Task: estimate the PET-OMat-S (machine-learned potential) result for ZnGePAs [R3m].
Answer: polycrystalline shear modulus in the Voigt-Reuss-Hill approximation 23.07 GPa, VRH-averaged elastic modulus E 61.26 GPa, C<sub>11</sub> 91.15 GPa, C<sub>12</sub> 57.59 GPa, C<sub>13</sub> 31.42 GPa and C<sub>33</sub> 111.1 GPa

Q: What does GGA-PBEsol give for NbLi<sub>7</sub>O<sub>6</sub> [R3]?
A: The polycrystalline shear modulus in the Voigt-Reuss-Hill approximation is 58.66 GPa, the VRH-averaged elastic modulus E is 146.7 GPa, the C<sub>11</sub> is 162.0 GPa, the C<sub>12</sub> is 61.89 GPa and the C<sub>13</sub> is 63.81 GPa.

Q: What does Stillinger-Weber (force field) give for CdZnSSe [R3m]?
A: The polycrystalline shear modulus in the Voigt-Reuss-Hill approximation is 37.58 GPa, the VRH-averaged elastic modulus E is 95.14 GPa, the C<sub>11</sub> is 119.7 GPa, the C<sub>12</sub> is 41.05 GPa, the C<sub>13</sub> is 39.79 GPa and the C<sub>33</sub> is 128.6 GPa.

Task: estimate the MACE-MPA-0 (machine-learned potential) result for LiInO [P4/mmm].
Answer: polycrystalline shear modulus in the Voigt-Reuss-Hill approximation 31.23 GPa, VRH-averaged elastic modulus E 81.81 GPa, C<sub>11</sub> 130.5 GPa, C<sub>12</sub> 13.93 GPa, C<sub>13</sub> 28.60 GPa and C<sub>33</sub> 292.2 GPa